DFT results

crystal & space group & system & method & remark & formation energy [eV per atom] & experimental value \\
\hline
ZrVSiGe & Pmm2 & - & GGA-PBEsol & - & -0.46 & - \\
MgZn2O3 & Cm & Cm order with 44% unlike pairs & PBEsol+D3 & - & -1.94 & - \\
TlZn₉Cr₃ & Fmm2, no. 42 & - & GGA-PBE & - & 0.13 & - \\
HfTaW2Mo2 & Imm2 & - & LDA & doubtful: it includes the strain energy of another functional's geometry & -0.05 & - \\
ordered ZrSe₀.₇₅S₀.₂₅ & Pm3̄m, no. 221 & - & PET-OMat-S (machine-learned potential) & - & -1.07 & - \\
SiC & P6̄m2, no. 187 & - & PET-OMAD-S (machine-learned potential) & - & -0.10 & SiC (cubic, beta, F-43m): formation enthalpy = -65.3 kJ/mol (298.15 K) \\
CrTiCN & R3m, no. 160 & - & SevenNet-l3i5 (machine-learned potential) & not the ground state & -0.74 & - \\
SnSiC2 & R3m & - & GGA-PBEsol & - & 0.39 & - \\
ReWSn₂S₈ & Pmm2, no. 25 & - & GGA-PBE & doubtful: it includes the strain energy of another functional's geometry & -0.22 & - \\
TaAlO₂Se₂ & Cmmm, no. 65 & - & TPSS & doubtful: it includes the strain energy of another functional's geometry & -1.50 & - \\
Ba2FeCrF9 & P21 & - & PBE+U & - & -3.51 & - \\
NiAg3Al3 & Cm & - & GGA-PBEsol & - & -0.22 & - \\
SnPbO₂ & P2₁/m, no. 11 & - & r²SCAN & doubtful: it includes the strain energy of another functional's geometry & -1.40 & - \\
WV₂CN₂ & Pm, no. 6 & - & WC & doubtful: it includes the strain energy of another functional's geometry & -0.64 & - \\
NiZrSi & Pnma, no. 62 & - & GGA-PBE & - & -0.92 & - \\
ThSi & P6₃/mmc, no. 194 & started as NiAs type & r²SCAN & - & -0.42 & ThSi (Pnma): formation enthalpy = -126 kJ/mol, or -0.653 eV/atom (298 K) \\
WRuO₅ & Amm2, no. 38 & - & LDA & doubtful: it includes the strain energy of another functional's geometry & -1.91 & - \\
Cu₅AuI₆ & P3m1, no. 156 & - & LDA & doubtful: it includes the strain energy of another functional's geometry & -0.32 & - \\
Li4AgF5 & R-3m & - & GGA-PBE & - & -2.55 & - \\
Mg2SiO4 & I4/mmm & - & GGA-PBE & - & -2.44 & Mg2SiO4 (Pnma): formation enthalpy = -2174 kJ/mol (298 K) \\
VBa₆SiO₁₀ & I4̄2m, no. 121 & - & GGA-PBEsol & - & -2.83 & - \\
ordered W₀.₇₅Mo₀.₂₅S₂ & P6̄m2, no. 187 & - & GGA-PBE & doubtful: it includes the strain energy of another functional's geometry & -0.86 & - \\
GaHg₂AgS₄ & Pmn2₁, no. 31 & - & PBEsol+D3(BJ) & doubtful: it includes the strain energy of another functional's geometry & -0.40 & - \\
Zr3Si3N8 & Imm2 & - & MACE-MPA-0 (machine-learned potential) & - & -1.03 & - \\
Mo₂WNbS₈ & Pmm2, no. 25 & - & rev-vdW-DF2 & - & -1.06 & - \\
Y₅Si₃C & P6₃/mcm, no. 193 & - & GGA-PBE & - & -0.66 & - \\
ScGe₂GaS₅ & P3m1, no. 156 & - & LDA & - & -0.89 & - \\
AlCl₃ & Cmcm, no. 63 & - & PBE+D3(BJ) & doubtful: it includes the strain energy of another functional's geometry & -1.50 & AlCl3 (hexagonal): formation enthalpy = -704.2 kJ/mol (298 K) \\
Ga4Al2P3N3 & Pm & - & PET-OMat-S (machine-learned potential) & - & -0.45 & - \\
SnHgGeO & R3m, no. 160 & - & GGA-PBE & - & -0.19 & - \\
LiBe2CdGe & P4/nmm & - & GGA-PBE & - & 0.27 & - \\
Fe8Ni4P5 & I4/m & - & GGA-PBE & - & -0.39 & - \\